Calculated properties

Compound; Symmetry; Case; Theory; Remark; Result
BiLiO2; No. 72; -; r2SCAN+rVV10; -; "area-normalized exfoliation energy 30.3 meV/Å²; exfoliation energy per atom 47 meV/atom; monolayer ionization potential 5.31 eV; monolayer electron affinity 2.33 eV"
CdGaPS; R3m; O on P's site; r2SCAN with HSE06 band edges; -; "(-/+) CTL above the VBM 1.49 eV; (-/+) CTL below the CBM 0.64 eV"
BiCa2F; No. 14; V_Ca, Wyckoff position 4e (0.04, 0.24, 0.38), at the chemical potential limit most favorable to the defect; r2SCAN+rVV10 with HSE06 band edges; further charges may be stable; energy of defect formation with the Fermi level at the gap centre 0.94 eV
K5Y2Si4O13F; P21/m; S on F's site; r2SCAN with HSE06 band edges; -; spectral width of the emission at T = 300 K (e⁻ capture, initial q = 0) 0.61 eV
thenardite-type cadmium orthosilicate(111) slab; -; Cd termination above O, from the bulk band edges; HSE06; -; ionisation energy 6.28 eV
CuZn2GaS4; I-42m; (110) surface, ending in CuGaS2 over Zn2S2 and, on the other side, ending in Zn2S2 over CuGaS2; r2SCAN; -; "avg. surface energy γs 0.56 J m⁻²; mean surface stress (fxx + fyy)/2 (tension positive) 0.3 N/m"
Zn3(HPO4)(SeO3)2·H2O; P-1; (1-10) surface, ending in O over half a plane of O, half a plane of Se, H, half a plane of O, ZnSe, O and O; r2SCAN; -; "energy of filled surface states above the top of the valence band 0.33 eV; tensile surface stress τ averaged over in-plane directions 0.3 N/m"
ErMnNi4; F-43m; dilute Cu solute; r2SCAN; it replaces Ni; "solution energy referenced to the solute chemical potential at saturation 0.09 eV; solute relaxation volume 1.3 Å³ per solute atom"
Zr5Pt1.5Ir1.5; No. 193; random alloy; r2SCAN; -; formation enthalpy -0.86 eV/atom
Ir3Y2Si5; No. 72; Ir and Si on each other's sites, charge: 0; r2SCAN; -; energy required to interchange two atoms on nearby lattice sites 1.66 eV
calcium peroxide(111) slab; No. 15; O termination above Ca, O and O, from the bulk band edges; r2SCAN; -; electron affinity χ 0.94 eV
manganese ferrocyanide(11-20) slab; No. 162; N (out of C2N) termination above half a layer of C, 2 N, 2 C (out of C2N) and Mn2Fe; r2SCAN; -; local magnetic moment of the topmost Mn atoms 3.92 Bohr magnetons